First-principles data

We ran r²SCAN on GdAu3 [Pm-3m, cubic] and found that its mass per unit volume is 15.02 g cm⁻³, its E_compound − E_competing phases is 191 meV atom⁻¹, its cohesive energy is 4.10 eV per atom and its electronic DOS g(EF) is 0.36 per eV per atom.